Computed values

## I4/mcm Pt3Ge(101) on Pnma Sr2Sn(100)
r²SCAN+rVV10 results
remark: this method failed a lab check: work of separation
work of separation W<sub>sep</sub>: 2.05 J m⁻²

## HfS<sub>3</sub>(001) (P2<sub>1</sub>/m)/ThCu<sub>2</sub>P<sub>2</sub>(0001) (P-3m1) junction
r²SCAN+rVV10 results
work of separation W<sub>sep</sub>: 0.61 J m⁻²
minimum interfacial distance: 2.37 Å
interface dipole barrier: 0.73 eV

## I-4m2 KGa3(112) on Fm-3m MgO(100)
r²SCAN+rVV10 results
work of separation W<sub>sep</sub>: 0.37 J m⁻²
minimum interfacial distance: 2.21 Å
interface dipole barrier: 0.36 eV

## Ag<sub>3</sub>Sn(001) (Pmmn)/AgCu<sub>2</sub>PS<sub>4</sub>(110) (Pmn2<sub>1</sub>) junction
r²SCAN+rVV10 results
remark: this method failed a lab check: work of separation
work of separation W<sub>sep</sub>: 0.62 J m⁻²

## MgO(100) (Fm-3m)/InGaO<sub>3</sub>(11-20) (P6<sub>3</sub>/mmc) junction
r²SCAN+rVV10 results
work of separation W<sub>sep</sub>: 1.07 J m⁻²
minimum interfacial distance: 2.19 Å
interface dipole barrier: -0.70 eV

## CuInS<sub>2</sub>(110) (I-42d)/DyNiSb(110) (F-43m) junction
r²SCAN+rVV10 results
work of separation W<sub>sep</sub>: 1.47 J m⁻²
minimum interfacial distance: 2.29 Å
interface dipole barrier: 1.19 eV

## Ca<sub>3</sub>GeO(001) (Imma)/RuSb<sub>2</sub>(110) (Pnnm) junction
r²SCAN+rVV10 results
work of separation W<sub>sep</sub>: 1.44 J m⁻²
minimum interfacial distance: 2.88 Å
interface dipole barrier: -2.18 eV

## ZrSi<sub>2</sub>(001) (Cmcm)/Hf<sub>2</sub>Te(001) (C2/m) junction
r²SCAN+rVV10 results
work of separation W<sub>sep</sub>: 1.82 J m⁻²
minimum interfacial distance: 2.70 Å
work function difference (ZrSi<sub>2</sub> minus Hf<sub>2</sub>Te): 1.00 eV

## Al(111) (Fm-3m)/Ti<sub>5</sub>Al<sub>2</sub>C<sub>3</sub>(0001) (R-3m) junction
r²SCAN+rVV10 results
work of separation W<sub>sep</sub>: 3.62 J m⁻²
minimum interfacial distance: 2.64 Å
work function difference (Al minus Ti<sub>5</sub>Al<sub>2</sub>C<sub>3</sub>): -0.71 eV

## K(110) (Im-3m)/AlSb(110) (F-43m) junction
r²SCAN+rVV10 results
remark: this method failed a lab check: work of separation
work of separation W<sub>sep</sub>: 0.89 J m⁻²

## V(110)/lithium niobate-type LiTaO<sub>3</sub>(10−10)
r²SCAN+rVV10 results
remark: this method failed a lab check: a work of adhesion's change between two substrates
work of separation W<sub>sep</sub>: 2.27 J m⁻²
min(W<sub>sep</sub>, 2γ_metal): 2.27 J m⁻²
wetting angle: 103 deg

## YNiBi(110) (F-43m)/CuInTe<sub>2</sub>(110) (I-42d) junction
r²SCAN+rVV10 results
work of separation W<sub>sep</sub>: 1.64 J m⁻²
minimum interfacial distance: 2.58 Å
interface dipole barrier: -0.58 eV